O_i point defect near the interface of a-SiO2 on a-InGaZnO4, 1.2 Å into the amorphous InGaZnO4 from interface 1, bonded to 1 In + 1 O at charge +2, bonded to 2 Ga + 1 In at charge -2 by r2SCAN meta-GGA (remark: one site in one model; the glass itself may hold the carrier; the defect moves or rebonds away from this site; not converged with the cell's size; the same calculation in HSE06 missed its lab check) → Fermi level above the amorphous InGaZnO4 VBM at which charge states 0 and -2 have equal formation energy 1.01 eV
O vacancy whose neighbors include 2 N in place of 2 O, near the interface of a-Al2O3 on a-InGaZnO4, distance from interface 2 into the amorphous Al2O3: 0.4 Å by HISS (remark: one site in one model; a metastable level in HSE06; involves a charge at which two N have bonded as N2 or its anion; a nearby site is lower; a lower state of another sort isn't counted; includes a wider rearrangement of the stack; an unsure charge correction; the same calculation in HSE06 missed its lab check) → Fermi level above the amorphous InGaZnO4 VBM at which charge states +5 and +4 have equal formation energy 2.76 eV
C_O point defect close to the interface of amorphous HfO2 on amorphous InGaZnO4, distance from interface 2 into the amorphous InGaZnO4: 1.0 Å by r2SCAN meta-GGA (remark: one site in one model; one charge is only metastable; includes a wider rearrangement of the stack; the same calculation in HSE06 missed its lab check) → Fermi level above the amorphous InGaZnO4 VBM at which charge states +6 and +5 have equal formation energy 2.54 eV, Fermi level above the amorphous InGaZnO4 VBM at which charge states +4 and +3 have equal formation energy 3.22 eV